Simulation summary

At the r²SCAN level, ZrNi2Cu [Pmmn] shows a volume of 13.3 Å^3/atom. According to HSE, RbSbSe2 [C2/c] has a theoretical direct gap Eg^dir of 2.11 eV. According to r²SCAN, CrTiP2N6 [C2/c] has a density of 4.26 g/cc and an atomisation energy per atom of 5.12 eV atom⁻¹. According to r²SCAN, Ti2MnCo [Fm-3m] has a volume of 12.9 Å^3/atom. At the r²SCAN level, NaCoAlH5 [P4/nmm] shows an E_f of -0.18 eV atom⁻¹. At the GGA-PBE level, Li2FeN [P6/mmm] shows an E_f of -0.30 eV atom⁻¹. At the r2SCAN+rVV10 level, MgSO4·4H2O [P1] shows a total magnetic moment per atom of 0.00 μ_B/atom. According to G0W0 from r2SCAN, NaB2CN [Pbcm] has a theoretical smallest vertical QP gap minus fundamental QP gap (G₀W₀ without e–h interaction) of 0.60 eV. At the r²SCAN level, LiMgOs2O8 [Cmmm] shows a volume of 10.9 Å^3/atom. At the r²SCAN level, MnFe2B3 [P21/c] shows an E_f of -0.33 eV atom⁻¹. At the r²SCAN level, RhCuZn2 [P4/mmm] shows a volume of 12.9 Å^3/atom. According to the RPA on formation and cohesion (on PBEsol's orbitals), B-type Y2O3 has an energy of formation from the elements within the RPA of -3.84 eV atom⁻¹ and a RPA atomization energy per atom of 6.90 eV atom⁻¹. Measurements on Y2O3 (C) find a formation enthalpy of -1905.3 kJ/mol (298 K). Measurements on Y2O3 (Ia-3) find a cohesive energy of 7.257 eV per atom (heats of formation). At the HSE level, Li3TaO4 [P2/c] shows an E_f of -2.58 eV atom⁻¹. According to r²SCAN, CaBe2Ge2-type LaPt2Ge2 (no spin) has an E_f of -1.03 eV atom⁻¹. According to r2SCAN+rVV10, LiTiCl4 [C2] has a density of 2.54 g/cc and an atomisation energy per atom of 3.96 eV atom⁻¹. According to GGA-PBE, Ti3TaAl4 [I4/mmm] has a shear modulus of 73 GPa and a Young's modulus of 184 GPa.